DFT results

Na5FeO4 (space group Pbca, orthorhombic) was studied in r²SCAN+U, where its effective mass of electrons equals 0.50 m_e.

Ba2(HF)3(AsF6)(BF4)2F (space group P63/mmc) was studied in r2SCAN, where its effective mass of electrons equals 13.00 m_e.

Within r²SCAN+U, ScV2O6 (space group Cm, monoclinic) is found to have an effective mass of electrons of 9.70 m_e.

SrGdAuTe3 (space group Cmcm, orthorhombic) was studied in r²SCAN+rVV10, where its effective mass of electrons equals 0.62 m_e.

Within r2SCAN, Na2Hf(BO3)2 (space group R-3, rhombohedral) is found to have an effective mass of electrons of 0.72 m_e.

Within r2SCAN, Nd4O4Se3 (space group Amm2) is found to have an effective mass of electrons of 0.26 m_e.

Within r2SCAN, ZnPdO3 (space group R-3, rhombohedral) is found to have an effective mass of electrons of 1.60 m_e.

V3SBr4Cl3 (space group Cm, monoclinic) was studied in r²SCAN+U+rVV10, where its effective mass of electrons equals 14.00 m_e.

Zn4P6N12Te (space group I-43m, cubic) was studied in r2SCAN, where its effective mass of electrons equals 1.10 m_e.

Within r2SCAN, CuScOS (space group P222_1, orthorhombic) is found to have an effective mass of electrons of 1.00 m_e.

SrAg2Te2 (space group C2/c, monoclinic) was studied in r²SCAN+rVV10, where its effective mass of electrons equals 0.39 m_e.

Sr2ZnNpO6 (space group C2/m) was studied in r2SCAN, where its effective mass of electrons equals 20.00 m_e.

C22H24CuN6O10 (space group P-1) was studied in r²SCAN+rVV10, where its effective mass of electrons equals 48.00 m_e.

Within r²SCAN+rVV10, C16H20N2O2 (space group P1, triclinic) is found to have an effective mass of electrons of 10.00 m_e.

Within r²SCAN+rVV10, Ba5OSe4 (space group I4, tetragonal) is found to have an effective mass of electrons of 0.57 m_e.

Within r²SCAN+U, Ba3YMo2O9 (space group Cm, monoclinic) is found to have an effective mass of electrons of 6.30 m_e.